| Crystal | Space group | Case | Method | Result |
|---|---|---|---|---|
| Ti$_2$Ru$_3$Ni$_2$Al$_3$ | P4mm | - | DFT-r2SCAN | a-axis length 3.026 angstrom; c 14.49 angstrom |
| Ca$_2$Ni$_3$CuGa$_4$ | P-4m2 | point defect Cu$_{Ni}^{×}$ (5-fold site), 30-atom cell, from the pure elements | DFT-PBEsol | formation enthalpy 0.32 eV |
| Yb$_2$O$_2$Se | P-3m1 | - | EV93 | E$_{onset}$ (α = 10 μm⁻¹) 4.413 eV; reflectance at 589 nm 17.09 %; refractive index at a wavelength of 589 nm 2.409; 589 nm extinction coefficient 0.000; refractive index at a wavelength of 193 nm 3.081; 193 nm extinction coefficient 1.375 |
| ScTiIr | P-62m | - | PET-MAD-S 1.6 (machine-learned potential) | lowest q = 0 optical phonon frequency ν$_{opt}$ (minus sign if imaginary) 69.77 cm⁻¹ |